Computed values

## ZrCl2I2 [P2/c], S atom occupying a Cl lattice site (S_Cl), 1 in 12
DFT-LDA results
cell spin magnetic moment: 1 μ_B
largest atomic spin magnetic moment: 0.252 μ_B

## Ni10Au2InCo3 [Pmmm]
DFT (PBEsol) results
cell volume per atom: 11.9 Å3/atom

## Sc2S3 [R-3c]
HSE06 hybrid DFT results
calculated band-gap energy: 2.59 eV
expt.: Sc2S3 (Fddd): band gap 2.8 eV

## MnTeMoO6, Cl substituting for O (3-fold site) in a sheet, 1 in 24
optPBE-vdW results
remark: not the ground state; doubtful
electron affinity: 5.04 eV

## ZnWO4 [P2/c], La substituting for W, 1 in 4
DD-r2SCANH results
remark: doubtful: the k-mesh, or the interpolation on it, may be too coarse
calculated E_gap (HOMO-LUMO): 0.764 eV

## MgCd2ZnSe4 [P-42m], neutral vacancy on the Se sublattice (V_Se), 32-atom cell, from the pure elements
HSE06 hybrid DFT results
remark: doubtful: it includes the strain energy of another functional's geometry
E_f: 3.13 eV

## silver aluminum disulfide (100) [Pna2_1], 9.9 Å film
HSE06 hybrid DFT results
VBM depth below vacuum: 6.65 eV

## TlSe-type thallium monosulfide (101), 10.2 Å film
HSE06@PBE results
calculated Eg^dir: 1.985 eV
expt.: TlS (TlS II, α-NaFeO2 type, R-3m): optical gap 1.0 eV (298 K, high-pressure phase retained at ambient pressure, uncertainty 0.1 eV, optical absorption)

## BaAg2Bi2 [Cmme], Au atom occupying a Bi lattice site (Au_Bi) (5-fold site), 1 in 12
HSE06 hybrid DFT results
ΔE_sub: 0.56 eV

## YSc2Te4 (001) [C2/m], 12.8 Å film
DFT (PBEsol) results
surface formation energy: 0.95 J m⁻²

## Ni4Au2Ag3 [C2/m]
r2SCAN meta-GGA results
lattice constant a: 8.360 Å
lattice parameter b: 3.900 Å
lattice constant c: 8.143 Å
ρ: 12.32 g/cc
mean nearest-neighbor separation: 2.656 Å
β (conventional cell): 104.7 degrees

## elemental selenium (010) [Cmcm], 7.8 Å film
HSE06 hybrid DFT results
remark: doubtful
work function: 5.17 eV
expt.: Se (grey, P3121): work function 5.9 eV